Simulation summary

Q: What does RPBE on rescaled rev-vdW-DF2 geometries give for Mo_Ta defect at a depth of 3.7 Å in N-terminated ε-TaN(101̄1) (remark: the same calculation in rev-vdW-DF2 missed its lab check on pure metals)?
A: The substitution energy E_sub (Mo on the Ta site, elemental solid reference states) is 1.99 eV.

Task: estimate the r2SCAN+rVV10 on rescaled rev-vdW-DF2 geometries result for Zn substituting for one Ti atom at a depth of 0.2 Å in Si/Ti-terminated Ti₅Si₃(0001) (remark: the same calculation in rev-vdW-DF2 missed its lab check on pure metals; the slab may have a lower magnetic state).
Answer: substitution energy E_sub (Zn on the Ti site, elemental solid reference states) 0.54 eV and segregation energy E_seg with respect to the same type of site at a depth of 5.1 Å (negative if this site is favoured) -1.39 eV

Q: What does r2SCAN+rVV10 on rescaled rev-vdW-DF2 geometries give for Ta in place of one Si atom in the top plane of the Si/Ti-terminated C54-TiSi2(131) surface (axes a < b < c) (remark: the same calculation in rev-vdW-DF2 missed its lab check on pure metals)?
A: The substitution energy E_sub (Ta on the Si site, elemental solid reference states) is 1.82 eV and the segregation energy E_seg with respect to the same type of site at a depth of 4.6 Å (negative if this site is favoured) is 0.24 eV.

Task: estimate the RPBE on rescaled rev-vdW-DF2 geometries result for a single iodine atom in place of Ni in the top plane of the ferromagnetic Ni (100) surface (relaxed I position: off-site) (remark: the same calculation in rev-vdW-DF2 missed its lab check on pure metals; metastable, as the impurity lies lower away from the site).
Answer: energy to replace nickel with iodine, using ferromagnetic solid nickel and gas-phase HI minus ½ H₂ as reservoirs -1.10 eV and segregation energy E_seg with respect to the same type of site at a depth of 5.2 Å (negative if this site is favoured) -3.77 eV

Task: estimate the r²SCAN result for Mg_Ru substitutional defect in amorphous Ru₇₀Ta₃₀ (averaged over sites) (remark: not checked against measurements; a learned potential made the glass).
Answer: substitutional defect formation energy (bulk Mg and bulk Ru reservoirs) 0.72 eV

Task: estimate the r2SCAN+rVV10 on rescaled rev-vdW-DF2 geometries result for W(100) with one top-layer W atom replaced by H (H sitting off-center within the vacancy, E_f of the vacancy included) (remark: the same calculation in rev-vdW-DF2 missed its lab check on pure metals; metastable, as the impurity lies lower away from the site).
Answer: E_f(H_W) with μ_H = ½ E(H₂, g) and μ_W from bulk W -0.12 eV and segregation energy E_seg with respect to the same type of site at a depth of 4.6 Å (negative if this site is favoured) -3.75 eV

Q: What does rev-vdW-DF2 give for Zr substituting for one Si atom at a depth of 2.5 Å in Ni/Si-terminated NiSi(111) (b < a < c setting) (remark: this method missed its lab check on pure metals; a whole plane shifted sideways, so it may depend on the slab's size)?
A: The substitution energy E_sub (Zr on the Si site, elemental solid reference states) is 0.24 eV and the segregation energy E_seg with respect to the same type of site at a depth of 4.9 Å (negative if this site is favoured) is -0.39 eV.

Q: What does RPBE on rescaled rev-vdW-DF2 geometries give for the Al-terminated NiAl(100) slab with one Ru atom substituted for Al in its uppermost atomic plane (remark: the same calculation in rev-vdW-DF2 missed its lab check on pure metals; the clean slab may be magnetic)?
A: The substitution energy E_sub (Ru on the Al site, elemental solid reference states) is 0.73 eV.

Q: What does r²SCAN give for Y_Ti substitutional defect in amorphous TiB₂ (averaged over sites) (remark: not checked against measurements; a learned potential made the glass)?
A: The substitutional defect formation energy (bulk Y and bulk Ti reservoirs) is 1.72 eV.

Task: estimate the rev-vdW-DF2 result for Ru in place of one Si atom 2.1 Å below the Sc-terminated ScSi(010) surface (axes c < a < b) (remark: this method missed its lab check on pure metals; run without spin, though it may be magnetic).
Answer: substitution energy E_sub (Ru on the Si site, elemental solid reference states) 1.19 eV

Task: estimate the rev-vdW-DF2 result for Rh in place of one Si atom 0.7 Å below the Si/Ti-terminated TiSi(210) surface (axes b < c < a) (remark: this method missed its lab check on pure metals).
Answer: substitution energy E_sub (Rh on the Si site, elemental solid reference states) 0.70 eV and segregation energy E_seg with respect to the same type of site at a depth of 5.0 Å (negative if this site is favoured) -0.26 eV

Task: estimate the BEEF-vdW on rescaled rev-vdW-DF2 geometries result for Pd in place of one Ir atom 2.2 Å below the stepped Ir(211) surface (remark: the same calculation in rev-vdW-DF2 missed its lab check on pure metals).
Answer: substitution energy E_sub (Pd on the Ir site, elemental solid reference states) 0.34 eV and segregation energy E_seg with respect to the same type of site at a depth of 4.6 Å (negative if this site is favoured) -0.17 eV

Task: estimate the RPBE on rescaled rev-vdW-DF2 geometries result for one Pd_Ti substitutional defect at 2.2 Å depth under the TiN(100) surface (remark: the same calculation in rev-vdW-DF2 missed its lab check on pure metals; run without spin, though it may be magnetic).
Answer: substitution energy E_sub (Pd on the Ti site, elemental solid reference states) 5.22 eV and segregation energy E_seg with respect to the same type of site at a depth of 4.2 Å (negative if this site is favoured) -0.69 eV

Q: What does BEEF-vdW on rescaled rev-vdW-DF2 geometries give for Zr in place of one Rh atom 5.2 Å below the Rh(110) surface (remark: the same calculation in rev-vdW-DF2 missed its lab check on pure metals)?
A: The substitution energy E_sub (Zr on the Rh site, elemental solid reference states) is -2.29 eV.

Q: What does PBEsol on r2SCAN geometries give for Sb_W substitutional defect in amorphous Ru₄₆W₂₈N₂₆ (averaged over sites) (remark: not checked against measurements; a learned potential made the glass; only 2 sites gave a value)?
A: The substitutional defect formation energy (bulk Sb and bulk W reservoirs) is 2.19 eV.

Q: What does rev-vdW-DF2 give for a tetragonal WSi₂(112) slab with one atom of its terminating Si plane replaced by Pd (remark: this method missed its lab check on pure metals; metastable, as the impurity lies lower away from the site)?
A: The substitution energy E_sub (Pd on the Si site, elemental solid reference states) is 0.19 eV and the segregation energy E_seg with respect to the same type of site at a depth of 4.4 Å (negative if this site is favoured) is -1.74 eV.